Simulation summary

ωB97X-D3(BJ) gives gaseous P(OH) (name: hydroxophosphorus) a P–O distance of 1.636 Å.
HSE06 ΔSCF on r²SCAN+rVV10 geometries predicts that an N atom (in C6H17HfN2O; bonded to 2 C and Hf; one of 2 alike) of the adsorbed product of the step O-Hf(NEtMe)3* + H2O → O-Hf(NEtMe)2(OH)* + HNEtMe (earlier: Hf(NEtMe)4 binds at O-H and loses NEtMe as HNEtMe) on hydroxylated monoclinic HfO2(001), with 7.6 bridging OH per nm² (coverage 0.95 per nm²) (remark: not checked against measurements; the product may have lower forms) has a N 1s core-level shift relative to N bonded to 2 C and one Hf in gas-phase Hf(NEtMe)4 of -0.50 eV.
B3LYP-D4/C-PCM predicts that the first transition state in the aqueous cleavage of the Si-O bond of Si(OH)F2-OSiH3 (a cluster model of SiO2) by OH⁻ with N(CH3)4⁺ (3 further explicit waters, etchant at 1 mol/L, its parts already together, associative path; at this point: Si-O forms and 2 H transfers) has a length of the Si–O bond to the leaving group of 1.629 Å, a magnitude of the imaginary frequency ν‡ of 190 cm⁻¹, an internuclear distance of the nascent Si–O bond of 2.253 Å and a bond angle between the attacking and departing groups of 83 °.
r²SCAN+rVV10 predicts that EtNH2 adsorbed on bare Ir(111) (0.98 intact molecules per nm²) has a net Bader charge of the adsorbate of 0.23 e and an adsorbate-induced work function change of -1.29 eV.
rev-vdW-DF2 gives the reaction cyclo[C(CH3)CH2CH2CH2CH2]* → cyclo[C(CH3)CH2CH2CH2CH]* + H* on Pt(111) (remark: this method missed its lab check) an activation energy (E$_{a}$) relative to the adsorbed reactant state of 0.52 eV.
PBEsol (partly with r²SCAN force constants) + T-matrix and Boltzmann transport predicts that the $\mathrm{C_{Al}}$ defect in AlN (charge state +1, free-carrier scattering neglected, defect concentration 1 × 10²⁰ cm⁻³) (remark: the same calculation in r2SCAN missed its lab check on dopants that give free carriers) has a ⟨τ$_{ph}$-def⁻¹⟩ at 2 THz (mass difference only) of 0.039 ns⁻¹, a ⟨τ$_{ph}$-def⁻¹⟩ at 3 THz (mass difference only) of 0.19 ns⁻¹, a ⟨τ$_{ph}$-def⁻¹⟩ at 4 THz (mass difference only) of 0.60 ns⁻¹, a ⟨τ$_{ph}$-def⁻¹⟩ at 6 THz (mass difference only) of 3.3 ns⁻¹, a ⟨τ$_{ph}$-def⁻¹⟩ at 8 THz (mass difference only) of 19 ns⁻¹ and a ⟨τ$_{ph}$-def⁻¹⟩ at 12 THz (mass difference only) of 62 ns⁻¹.
HSE06 gives interstitial F in B-Ta2O5 [C2/c] (remark: a lower state may be missing; this method missed its lab check) a minimum stable charge state of -1 e.
rev-vdW-DF2 predicts that the bond scission of adsorbed NH$_{2}$NH that gives NHNH* and H* on molybdenum (110) (remark: not checked against measurements) has a reaction energy with each species adsorbed separately of -0.79 eV.
HSE06 on r²SCAN geometries predicts that a Ga atom (bonded to 4 O; 3.91 Å from the defect) at an O vacancy holding one H (charge -1; as H on metal; the missing O was bonded to 1 In and 2 Ga; nearest metals In at 1.6 Å, Ga at 1.7 Å, Ga at 2.0 Å, Zn at 3.4 Å and In at 3.8 Å) in amorphous InGaZnO_x (In/Ga/Zn molar ratio 1/2/1) (remark: such values missed their lab check; a learned potential made the glass; metals trap two of the electrons, and in HSE06 such forms are almost never as stable as charge +1) has a ⁷¹Ga quadrupolar coupling constant C_Q of 17.0 MHz.
ωB97M-V//r²SCAN+rVV10 predicts that the etch step (*Ge)2(*SiH)GeF + HF(g) → (*Ge)(*SiH)GeF2 + *GeH (HF breaking the Ge-Ge back bond) on Si$_{0.5}$Ge$_{0.5}$(100)-(2×1), with one H on each dimer atom (in-plane supercell area: 1.22 nm2) (remark: r2SCAN+rVV10 missed its lab check on barriers; one random arrangement of the alloy) has an activation barrier relative to the adsorbed state of 1.93 eV, a transition state energy with respect to the separated reactants of 1.39 eV and a barrier height for the reverse reaction of 1.41 eV.
B3LYP-D4/C-PCM with 12 explicit outer waters predicts that [TiO(C$_{2}$F$_{3}$O$_{2}$)(OH)(H$_{2}$O)$_{3}$] dissolved in water (octahedral, singlet, ligand bound by 1 carboxyl O; ligand, in any protonation state: trifluoroacetate) has an average Ti–O(carboxyl) bond length of 2.101 Å, an average titanium–oxo bond length of 1.660 Å, an average Ti–OH bond length of 1.894 Å, a mean Ti–O(water) bond distance of 2.236 Å, a no. of H-bonds donated to outer H₂O of 6 and a total number of HBs accepted from the outer solvating waters of 4.
r²SCAN-D4//ωB97X-D3(BJ) predicts that the gas-phase DI channel e⁻ + HOCl → 2e⁻ + ClO⁺ + H (remark: not checked against measurements) has a reaction threshold energy from thermochemistry at 0 K of 14.43 eV.
HSE06-D3(BJ)//r²SCAN+rVV10 gives the reaction C4H9S* + H2O → BuSH + OH* at a full inhibitor layer of butanethiol (bound by BuSH + OH* → C4H9S* + H2O; 5.6 per nm²) on Cu$_{2}$O(100) model of the Cu native oxide, with 5.6 bridging OH sites per nm² (1.43 nm² periodic slab model) (remark: r2SCAN+rVV10 missed its lab check on layers' densities and losses) an activation energy from the adsorbed state of 2.29 eV, an E$_{TS}$ relative to the separated reactants of 2.16 eV and a reaction energy including product desorption, relative to the separated reactants of 1.57 eV.
detailed balance with unit sticking on optB88-vdW//rev-vdW-DF2 predicts that CH$_{2}$CHCHO on the (111) surface of copper (remark: the same calculation in rev-vdW-DF2 missed its lab check on binding energies) has a log10 of the rate constant for desorption in s⁻¹ at 200 °C of 9.7, a log10 of the rate constant for desorption in s⁻¹ at 300 °C of 11.1 and a log10 of the rate constant for desorption in s⁻¹ at 400 °C of 12.0.
ωB97M-V//ωB97X-D3(BJ) gives the gas-phase dissociation WCl(OH)⁻ → W(OH) + Cl⁻ (remark: not checked against measurements; a ground state's spin is unsure) a dissociation energy D_0 of 2.46 eV.
r2SCAN predicts that a Ga atom (bonded to 5 O; to 4 O without the defect; 2.49 Å from the defect) at interstitial H (charge +1; as a hydroxyl; nearest metals Ga at 2.4 Å, Ga at 2.5 Å, Ga at 2.5 Å, Ga at 2.7 Å and Ga at 2.8 Å) in amorphous Ga2O3 (remark: such values missed their lab check; a learned potential made the glass) has a ⁷¹Ga quadrupolar coupling constant C_Q of -19.3 MHz and an asymmetry parameter η of the electric field gradient tensor of 0.42.
ωB97M-V/SMD//B3LYP-D4 predicts that the aqueous cleavage of the Si-Si bond of SiH2F-SiH3 (a cluster model of silicon) by HF2⁻ (3 further explicit waters, etchant at 1 mol/L, associative path) (remark: this method missed its lab check) has an effective activation Gibbs energy at 25 °C (maximum rise above the lowest preceding minimum, reactants included) of 65.8 kJ mol⁻¹, a common logarithm of the transition-state theory (TST) rate per bond per second in 1 molar etchant at 25 °C of 1.3 and a log_10 of the per-bond second-order Eyring rate constant (M⁻¹ s⁻¹) at 25 °C in the dilute limit of 1.3.
PBEsol + Boltzmann transport predicts that flat, clean (110) facet of CsCl-structured OsSi ((1×1) slab) (remark: the same calculation in r2SCAN missed its lab check on pure metals) has a complement of the specularity parameter, 1 - p (0 for specular scattering) of 0.533, a direction-averaged (ρ − ρ$_{bulk}$)·d per surface of a thick film of 16.01 μΩ cm nm, a resistivity size-effect coefficient per surface, Δρ × t, thick-film limit, transport along [001] of 5.09 μΩ cm nm, a resistivity size-effect coefficient per surface, Δρ × t, thick-film limit, transport along [1$\bar{1}$0] of 26.87 μΩ cm nm, a non-specularity 1 − p of electron scattering, unrelaxed geometry (0 if specular) of 0.587 and a dρ/d(1/t) per surface in the thick-film limit for specularity parameter p = 0 of 30.04 μΩ cm nm.
r²SCAN on HSE06 geometries predicts that the $\mathrm{Fe_{Hf}}$ defect in HfZrO$_{4}$ [Pc, #7] (polar orthorhombic phase, Hf and Zr in alternate (001) planes, charge 0, spin 3, about C1 symmetry, nucleus: O with 1 Fe at 2.08 Å, 2 Zr at 2.11 to 2.24 Å and 1 Hf at 2.23 Å, 2.08 Å from the atom with the most spin) (remark: a lower, rearranged state exists; in a test radical the isotropic part was over 25% off the all-electron value) has an isotropic hyperfine interaction with the oxygen-17 nucleus of -9.53 MHz and an electron–nuclear dipolar coupling constant T for ¹⁷O (A∥ = A$_{iso}$ + 2T) of -2.62 MHz.
r2SCAN gives the $\mathrm{C_{O}}$–$\mathrm{Ti_{Zr}}$ pair in baddeleyite (ZrO$_{2}$) (charge +2, at a 3-fold site of O, C1 symmetry, local vibrational mode: the only one) a fractional contribution of the defect's carbon atom to the kinetic energy of the mode of 0.67, a fraction of the mode's kinetic energy on one O atom 1.46 Å from the defect C atom of 0.18, a fraction of the mode's kinetic energy on one O atom 1.49 Å from the defect C atom of 0.09 and a fractional contribution to the mode kinetic energy from a Ti neighbour 1.98 Å away from the C of the defect of 0.02.
transition-state theory on r²SCAN+rVV10 predicts that the reaction NH2* → NH* + H* (decomposition of an adsorbed fragment; the group's H moves to a surface N atom that is three or more bonds from its site, and its N atom bonds to a surface Ga atom that is two bonds from its site) at two bonded surface atoms (Ga-NH2 and N-H) on otherwise adsorbate-free GaN(11$\bar{2}$0) surface (1.14 nm² simulation cell) (remark: this method missed its lab check on barriers) has a common logarithm of the reaction rate constant over the barrier (s⁻¹) at T = 700 °C of 4.1, a common logarithm of the reaction rate constant over the barrier (s⁻¹) at T = 900 °C of 5.5 and a common logarithm of the reaction rate constant over the barrier (s⁻¹) at T = 1100 °C of 6.6.
transition-state theory on HSE06-D3(BJ)//r²SCAN+rVV10 predicts that the reaction C6H4N3* + H2O → benzotriazole + OH* at a full inhibitor layer of benzotriazole (bound by benzotriazole + OH* → C6H4N3* + H2O; 2.1 per nm²) on amorphous SiO2 with 4.1 OH per nm² (1.45 nm² cell, gas at 10 Pa) (remark: r2SCAN+rVV10 missed its lab check on layers' densities and losses; one patch of a glass that a learned potential made; the slab has a lower form) has an Arrhenius activation energy for desorption of the gaseous product at 250 °C of 0.70 eV and a lg(k$_{des}$/s⁻¹) for gaseous product desorption, T = 250 °C of 10.2.
ωB97M-V//ωB97X-D3(BJ) predicts that the gas-phase dissociative electron attachment e⁻ + VOCl3 → VCl3 + O⁻ (remark: not checked against measurements; unsure, as CCSD(T) disagrees) has a reaction threshold energy from thermochemistry at 0 K of 3.59 eV.
HSE06 on r²SCAN geometries predicts that an O atom (bonded to 2 Ga and 1 Zn at 1.86 to 2.00 Å) in amorphous InGaZnO4 (cooled at 3 K/ps) (defect-free, quenched sample 3) (remark: such values missed their lab check; a learned potential made the glass) has a C_Q (e²qQ/h) of ¹⁷O of 3.32 MHz.
r2SCAN predicts that 90° Shockley partials in AlAs [F$\bar{4}$3m, #216] (Burgers vector 1/6⟨112⟩, line along ⟨110⟩, glide plane (111), core structure: glide set, with the single-period reconstruction, dipole array with cores 20 Å apart) (remark: not checked against measurements; the cell has little or no gap, so it may not be converged) has a smallest Al-As bond distance at the Al core of 2.42 Å, a length of the most extended aluminum–arsenic bond at the aluminum core of 2.55 Å and an Al-Al bond length at the Al core of 2.68 Å.
CCSD(T)//ωB97X-D3(BJ) gives the gas-phase ion-pair formation e⁻ + AlMe(SMe) → Al(SMe)⁺ + CH3⁻ + e⁻ (remark: not checked against measurements) a reaction threshold energy from thermochemistry at 0 K of 9.93 eV.
HSE06 gives O-site N in amorphous In-Ga mixed oxide ([In]:[Ga] = 1:1) (on a threefold O site with In neighbors at 2.05, 2.06 and 2.09 Å in the pristine host, Fermi energy at the conduction band edge, with respect to ½N$_{2}$ and ½O$_{2}$) (remark: a learned potential made the glass; not checked against measurements, and a related check on crystals missed; a single hole may be bound too weakly; one site in one model) a defect formation energy E^f[X^q] for q = 0 of 4.65 eV.
rev-vdW-DF2 predicts that 1H-TaS$_{2}$ monolayer, free-standing, with one top-side S point vacancy and one Sb atom (adsorption from the upper side, 47 sheet atoms per supercell) has a Φ (atom side) of 5.89 eV.
scalar-relativistic r²SCAN gives a pair of neutral Be and Sb atoms in vacuum (lowest-lying state found, taken as positive with the positive pole at Sb) a dipole moment function μ(R) at R = 0.9 Å of 0.68 D, a dipole moment function μ(R) at R = 1 Å of 0.69 D, a dipole moment function μ(R) at R = 1.1 Å of 0.49 D, a dipole moment function μ(R) at R = 1.2 Å of 0.06 D, a dipole moment function μ(R) at R = 1.3 Å of -0.52 D and a dipole moment function μ(R) at R = 1.4 Å of -1.07 D.
rev-vdW-DF2 gives CH3NC(CH2)NCH adsorbed on Ru(10-11) a net Bader charge of the adsorbate of -0.96 e, an adsorbate-induced work function change, one adsorbate per 0.93 nm² of -0.73 eV and a highest unscaled harmonic adsorbate frequency ω$_{max}$ of 3075 cm⁻¹.
r2SCAN predicts that an O atom (bonded to 1 In and 3 Zn at 1.97 to 2.16 Å) (the lower in coupling of 2 such) in amorphous indium zinc oxide with an atomic In:Zn ratio of 1:3 (melt-quench model no. 3, without defects) (remark: such values missed their lab check; a learned potential made the glass) has a C_Q (e²qQ/h) of ¹⁷O of -2.41 MHz and an asymmetry parameter η of the electric field gradient tensor of 0.62.
r2SCAN gives wurtzite-type AlN with indium substituted on 8.33% and yttrium on 8.33% of the cation sites (stress-free, Al$_{40}$In$_{4}$Y$_{4}$N$_{48}$ SQS supercell, one configuration) (remark: the same calculation in r2SCAN+rVV10 missed its lab check) a thickness-extensional coupling factor squared, k_t² of 7.0 %.